Computed values

Formula	Case	Method	Remark	Result
N2_i molecule in a-In-Ga-Zn-O at an In:Ga:Zn atomic ratio of 2:1:2	EF at the CBM, relative to N2 gas	DFT (r2SCAN)	a learned potential made the glass; not checked against measurements; without dispersion	standard deviation over sites beside voids of the formation energy (charge 0) 0.47 eV
O2_i molecule in a-In-Ga-Zn-O at an In:Ga:Zn atomic ratio of 4:2:3	EF at the CBM, relative to O2 gas	DFT (r2SCAN)	a learned potential made the glass; not checked against measurements, and a related check on crystals missed; without dispersion	standard deviation over sites beside voids of the formation energy (charge -1) 0.46 eV; standard deviation over sites beside voids of the formation energy (charge -2) 0.71 eV; standard deviation over sites beside voids of the formation energy (charge 0) 0.35 eV
interstitially incorporated N2 molecule in amorphous InGaZnO4 prepared by melt quenching at 270 K/ps	EF at the CBM, relative to N2 gas	DFT (r2SCAN)	a learned potential made the glass; not checked against measurements; without dispersion	standard deviation over sites beside voids of the formation energy (charge 0) 0.31 eV
an interstitial O2 molecule in amorphous In-Ga-Zn oxide (In:Ga:Zn = 5:1:6)	Fermi level at the conduction band minimum, against O2 gas	DFT (r2SCAN)	a learned potential made the glass; not checked against measurements, and a related check on crystals missed; without dispersion	standard deviation over sites beside voids of the formation energy (charge 0) 0.23 eV; standard deviation over sites beside voids of the formation energy (charge -1) 0.21 eV; standard deviation over sites beside voids of the formation energy (charge -2) 0.22 eV
an interstitial H2 molecule in amorphous In-Ga oxide (In:Ga = 2:1)	Fermi level at the conduction band minimum, against H2 gas	hybrid DFT (HSE06)	a learned potential made the glass; not checked against measurements	standard deviation over sites beside voids of the formation energy (charge 0, where H2 stays whole) 0.12 eV
H2O impurity (one molecule, intact or as two OH) in amorphous 1:1:4 In-Ga-Zn oxide	Fermi level at the conduction band minimum, against water vapour	DD-PBE0	a learned potential made the glass; not checked against measurements, and a related check on crystals missed; without dispersion	standard deviation over sites beside voids of the formation energy (charge 0, as two hydroxyls) 0.21 eV; standard deviation over sites beside voids of the formation energy (charge 0, as a whole molecule) 0.62 eV
an interstitial O2 molecule in amorphous In-Ga-Zn oxide (In:Ga:Zn = 1:3:6)	Fermi level at the conduction band minimum, against O2 gas	HISS	a learned potential made the glass; not checked against measurements, and a related check on crystals missed; without dispersion	standard deviation over sites beside voids of the formation energy (charge 0) 0.42 eV; standard deviation over sites beside voids of the formation energy (charge -1) 0.32 eV; standard deviation over sites beside voids of the formation energy (charge -2) 0.47 eV
one added water molecule (whole or as two hydroxyls) in amorphous In-Ga-Zn oxide (In:Ga:Zn = 5:1:3)	Fermi level at the conduction band minimum, against water vapour	HSE06 (relaxed in HSE06)	a learned potential made the glass; not checked against measurements, and a related check on crystals missed; without dispersion	standard deviation over sites beside voids of the formation energy (charge 0, as two hydroxyls) 0.33 eV; standard deviation over sites beside voids of the formation energy (charge 0, as a whole molecule) 0.29 eV
interstitial O2 in amorphous In-Zn-O (In:Zn = 1:5)	EF at the CBM, relative to O2 gas	DFT (r2SCAN)	a learned potential made the glass; not checked against measurements, and a related check on crystals missed; without dispersion	standard deviation over sites beside voids of the formation energy (charge -1) 0.57 eV; standard deviation over sites beside voids of the formation energy (charge -2) 0.67 eV
interstitial O2 in amorphous In-Zn-O (In:Zn = 2:1)	EF at the CBM, relative to O2 gas	hybrid DFT (HSE06)	a learned potential made the glass; not checked against measurements, and a related check on crystals missed; without dispersion	standard deviation over sites beside voids of the formation energy (charge 0) 0.42 eV; standard deviation over sites beside voids of the formation energy (charge -1) 0.44 eV; standard deviation over sites beside voids of the formation energy (charge -2) 0.47 eV
N2_i molecule in a-In-Ga-Zn-O at an In:Ga:Zn atomic ratio of 3:1:1	EF at the CBM, relative to N2 gas	HSE06 (relaxed in HSE06)	a learned potential made the glass; not checked against measurements; without dispersion	standard deviation over sites beside voids of the formation energy (charge 0) 0.44 eV
N2_i molecule in a-In-Ga-Zn-O at an In:Ga:Zn atomic ratio of 10:1:1	EF at the CBM, relative to N2 gas	HSE06 (relaxed in HSE06)	a learned potential made the glass; not checked against measurements; without dispersion	standard deviation over sites beside voids of the formation energy (charge 0) 0.46 eV
H2O impurity (one molecule, intact or as two OH) in amorphous 2:1:1 In-Ga-Zn oxide	Fermi level at the conduction band minimum, against water vapour	HISS	a learned potential made the glass; not checked against measurements, and a related check on crystals missed; without dispersion	standard deviation over sites beside voids of the formation energy (charge 0, as two hydroxyls) 0.36 eV; standard deviation over sites beside voids of the formation energy (charge 0, as a whole molecule) 0.45 eV
O2_i molecule in a-In-Ga-Zn-O at an In:Ga:Zn atomic ratio of 1:2:1	EF at the CBM, relative to O2 gas	HSE06 (relaxed in HSE06)	a learned potential made the glass; not checked against measurements, and a related check on crystals missed; without dispersion	standard deviation over sites beside voids of the formation energy (charge 0) 0.37 eV; standard deviation over sites beside voids of the formation energy (charge -1) 0.38 eV; standard deviation over sites beside voids of the formation energy (charge -2) 0.41 eV
N2_i molecule in a-In-Ga-Zn-O at an In:Ga:Zn atomic ratio of 1:4:1	EF at the CBM, relative to N2 gas	DD-PBE0	a learned potential made the glass; not checked against measurements; without dispersion	standard deviation over sites beside voids of the formation energy (charge 0) 0.49 eV
one added water molecule (whole or as two hydroxyls) in amorphous Ga-Zn oxide (Ga:Zn = 1:5)	Fermi level at the conduction band minimum, against water vapour	HSE06 (relaxed in HSE06)	a learned potential made the glass; not checked against measurements, and a related check on crystals missed; without dispersion	standard deviation over sites beside voids of the formation energy (charge 0, as two hydroxyls) 0.32 eV; standard deviation over sites beside voids of the formation energy (charge 0, as a whole molecule) 0.28 eV
H2O impurity (one molecule, intact or as two OH) in amorphous 1:1:2 In-Ga-Zn oxide	Fermi level at the conduction band minimum, against water vapour	hybrid DFT (HSE06)	a learned potential made the glass; not checked against measurements, and a related check on crystals missed; without dispersion	standard deviation over sites beside voids of the formation energy (charge 0, as two hydroxyls) 0.32 eV; standard deviation over sites beside voids of the formation energy (charge 0, as a whole molecule) 0.31 eV
H2_i molecule in a-In-Ga-Zn-O at an In:Ga:Zn atomic ratio of 3:2:1	EF at the CBM, relative to H2 gas	hybrid DFT (HSE06)	a learned potential made the glass; not checked against measurements	standard deviation over sites beside voids of the formation energy (charge 0, where H2 stays whole) 0.12 eV
interstitially incorporated N2 molecule in amorphous-phase Ga2O3	EF at the CBM, relative to N2 gas	DD-PBE0	a learned potential made the glass; not checked against measurements; without dispersion	standard deviation over sites beside voids of the formation energy (charge 0) 0.59 eV